First-principles data

HSE06 run on rhombohedral hafnium indium carbide in R3m, (11-20)-oriented surface, d_slab = 4.9 Å finished: DOS near EF (about ±0.2 eV) = 0.518 states/eV per atom
r²SCAN run on Au3InSb2 in I4/mmm finished: DOS near EF (about ±0.2 eV) = 0.389 states/eV per atom
GGA-PBEsol run on Pd in Fm-3m, (111) surface, 8.9 Å film finished: DOS near EF (about ±0.2 eV) = 2.353 states/eV per atom
HSE12 run on rhombohedral chromium gallium carbide in R-3m finished: DOS near EF (about ±0.2 eV) = 0.247 states/eV per atom, spin polarization near EF = -17.02 %, maximum atom-resolved spin moment = 2.500 Bohr magnetons
HSE06 run on tin monoarsenide, film with its surfaces parallel to the (10-10) planes, roughly 10 Å in thickness, outermost As sites occupied by Au (remark: doubtful) finished: DOS near EF (about ±0.2 eV) = 0.246 states/eV per atom
GGA-PBEsol run on tetragonal HfAgGe2 in P4/nmm, (101)-oriented surface, d_slab = 3.6 Å finished: DOS near EF (about ±0.2 eV) = 0.675 states/eV per atom
GGA-PBEsol run on tetragonal La2Rh2Au in P4/mbm, (100)-oriented surface, d_slab = 11.1 Å finished: DOS near EF (about ±0.2 eV) = 0.529 states/eV per atom
LDA run on orthorhombic La3Cu2Sn2 in Immm, (100)-oriented surface, d_slab = 6.6 Å finished: DOS near EF (about ±0.2 eV) = 1.516 states/eV per atom, maximum atom-resolved spin moment = 0.000 Bohr magnetons
r²SCAN run on trigonal Ba2MgSn6 in P-3m1, (11-20)-oriented surface, d_slab = 10.4 Å finished: DOS near EF (about ±0.2 eV) = 0.411 states/eV per atom
HSE06+D3(BJ) run on monoclinic W2ReS3Se3 in Cm, freestanding sheet, 2-layer-thick film finished: DOS near EF (about ±0.2 eV) = 0.201 states/eV per atom
vdW-DF2 run on tetragonal Ba2SrZn in P4mm finished: DOS near EF (about ±0.2 eV) = 1.266 states/eV per atom, mean Fermi speed = 2.970 10⁵ m/s
GGA-PBEsol run on Cs2TaBr2I4 in C2/m, (110) surface, 19.3 Å film finished: DOS near EF (about ±0.2 eV) = 1.000 states/eV per atom
r²SCAN+SOC run on tetragonal BaIrGe in P4/nmm, (100)-oriented surface, d_slab = 8.4 Å (remark: doubtful) finished: DOS near EF (about ±0.2 eV) = 0.447 states/eV per atom
HSE12 run on Ru2Si, film with its surfaces parallel to the (010) planes, roughly 8 Å in thickness, outermost Ru sites occupied by Co finished: DOS near EF (about ±0.2 eV) = 0.223 states/eV per atom, spin polarization near EF = 14.05 %, maximum atom-resolved spin moment = 1.946 Bohr magnetons
HSE12s run on tetragonal MoRuAl in I4mm finished: DOS near EF (about ±0.2 eV) = 0.413 states/eV per atom, mean Fermi speed = 5.330 10⁵ m/s
GGA-PBEsol run on Nb2MnPd in P4/mmm finished: DOS near EF (about ±0.2 eV) = 0.750 states/eV per atom, mean Fermi speed = 3.269 10⁵ m/s
GGA-PBEsol run on orthorhombic Zr3SiN in Cmcm, (100)-oriented surface, d_slab = 3.4 Å finished: DOS near EF (about ±0.2 eV) = 0.929 states/eV per atom
TASK run on orthorhombic AuSn in Pnma, (010)-oriented surface, d_slab = 10.7 Å finished: DOS near EF (about ±0.2 eV) = 0.391 states/eV per atom
HSE06 run on CoPt, film with its surfaces parallel to the (10-10) planes, roughly 9 Å in thickness, outermost Pt sites occupied by Al finished: DOS near EF (about ±0.2 eV) = 0.345 states/eV per atom, spin polarization near EF = -8.61 %, maximum atom-resolved spin moment = 2.341 Bohr magnetons
optB88-vdW run on Nb5Ni, film with its surfaces parallel to the (010) planes, slab thickness ca. 13 Å, Miller indices {110} referred to the underlying cubic lattice finished: DOS near EF (about ±0.2 eV) = 1.164 states/eV per atom
r²SCAN run on orthorhombic VPd2 in Immm, (100)-oriented surface, d_slab = 12.1 Å finished: DOS near EF (about ±0.2 eV) = 0.886 states/eV per atom
GGA-PBEsol run on tetragonal Hf2Ti4In2C in I4/mmm finished: DOS near EF (about ±0.2 eV) = 1.097 states/eV per atom
HISS run on Co5Cu in P-6m2, (11-20) surface, 4.9 Å film (remark: doubtful: the run may have ended in a false, metastable or unconverged electronic or spin state) finished: DOS near EF (about ±0.2 eV) = 0.256 states/eV per atom, spin polarization near EF = 12.64 %, maximum atom-resolved spin moment = 2.029 Bohr magnetons
HSE06 run on tetragonal SrRhGa in P4/nmm, (100)-oriented surface, d_slab = 13.1 Å (remark: doubtful) finished: DOS near EF (about ±0.2 eV) = 0.419 states/eV per atom